DFT results

gas-phase reaction Hf(MeCp)2Me(OMe) + NH3 → Hf(MeCp)2(NH2)(OMe) + CH4 by ωB97M(2)//PBE0-D3(BJ) (remark: not checked against measurements) → reaction enthalpy at 298 K -90.7 kJ/mol
the gas-phase silylation RhCl(CO)2 + SiH2Cl2 → Rh(SiHCl2)(CO)2 + HCl by ωB97M-V//ωB97X-D3(BJ) (remark: not checked against measurements) → reaction enthalpy at 298 K 6.5 kJ/mol, Gibbs energy of reaction at 100 °C and 1 bar 14.8 kJ/mol, Gibbs energy of reaction at 200 °C and 1 bar 17.5 kJ/mol, Gibbs energy of reaction at 300 °C and 1 bar 20.0 kJ/mol, Gibbs energy of reaction at 400 °C and 1 bar 22.5 kJ/mol